* 4H-SiC in P6_3mc, no. 186, Sc on the Si site (Sc_Si), on the quasi-cubic site of Si, net spin 1 μB at charge 0 and 0 μB at charge -1: r²SCAN (remark: from an extrapolated curve; such barriers missed their lab check, and real ones can be far lower) classical activation energy for hole capture at charge -1, from the CC diagram 0.01 eV
* monoclinic HfO2, C on the O site (C_O), on the O site with 3 Hf neighbours at a mean 2.08 Å, net spin 0 μB at charge +4 and 1 μB at charge +3, in a metastable form at charge +4: HSE (remark: it has rearranged away from the named sites; such barriers missed their lab check, and real ones can be far lower) classical thermal barrier for electron capture from the 1D configuration-coordinate model, starting charge state +4 0.97 eV, Marcus barrier for electron capture in charge state +4 0.70 eV
* c-Si, substitutional Co (Co_Si), net spin 2 μB at charge -1 and 3 μB at charge -2: HSE (remark: from an extrapolated curve; such barriers missed their lab check, and real ones can be far lower) classical activation energy for hole capture at charge -2, from the CC diagram 1.44 eV
* α-quartz SiO2 in P3221, Zn on Si's site, net spin 0 μB at charge 0 and 1 μB at charge -1: DD-r2SCAN (remark: a lower electronic state was found; one vibration describes it poorly; from an extrapolated curve; such barriers missed their lab check, and real ones can be far lower) classical thermal barrier for electron capture from the 1D configuration-coordinate model, starting charge state 0 0.07 eV